Calculated properties

- 4H-SiC [P6<sub>3</sub>mc, #186], Zn<sub>C</sub> defect, 4H, C(h) site, neutral charge state, 2 unpaired electrons: r2SCAN + T-matrix (remark: not checked against measurements; leaves out scattering by the defect's spin or reorientation) minimum resonant phonon-scattering frequency, sharp or broad, from the phase shifts δ(ω) 3.9 THz